At the RPBE level, In at the coincidence interface of Ru(0001) with Ti-terminated TiN(111) (one solute atom per 1.01 nm², matched at 16:13 surface cells, rotated by 13.9°, TiN strained by 0.3% and 0.3%) (remark: not checked against measurements; an idealized interface, with no sites tried inside the TiN) shows a segregation energy from a substitutional site in bulk Ru (negative if bound) (most stable site) of -0.71 eV.

At the PBEsol level, Zr at the [1-100](11-21) STGB in hcp Ru (tilt axis [1-100], boundary plane (11-21)) (one solute atom per 0.84 nm²) (remark: the same calculation in r2SCAN missed its lab check) shows a segregation energy from a substitutional site in bulk Ru (negative if bound) (most stable site) of -0.56 eV.